We ran PBE+D3(BJ) on MoSSe₃Ta in P3m1 (ε_biax = -1% in the (0001) plane) and found that its a-axis length is 3.289 angstrom, its lattice parameter c is 12.52 angstrom, its ρ_calc is 7.725 g/cc, its mean NN distance is 2.511 angstrom, its smallest first-neighbour distance of tantalum is 2.450 angstrom and its longest Ta bond length in the first coordination shell is 2.582 angstrom.

When PbSc₂Te₄ in Pnma is calculated with PET-OMAD-S (machine-learned potential), the enthalpy of formation is -1.0 eV/atom.